DFT results

monoclinic gallium oxide, Re on the Ga site, charge +2, spin 1, on the Ga site with 6 O at a mean 2.00 Å, about C1 symmetry, nucleus: Ga with 6 O at 1.90 to 2.18 Å, 3.14 Å from the atom with the most spin by PBEsol on HSE06 geometries -> ⁶⁹Ga nuclear quadrupole coupling eQV_zz/h 11.8 MHz, integrated spin magnetization in the atom's Voronoi volume 0.015 electrons
gallium nitride (GaN), interstitial Ir, charge +2, spin 1/2, about Cs symmetry, nucleus: Ga with 4 N at 1.92 to 1.96 Å, 5.45 Å from the atom with the most spin by PBEsol on HSE06 geometries (remark: this charge is never the stable one) -> ⁶⁹Ga nuclear quadrupole coupling eQV_zz/h -10.0 MHz, integrated spin magnetization in the atom's Voronoi volume 0.005 electrons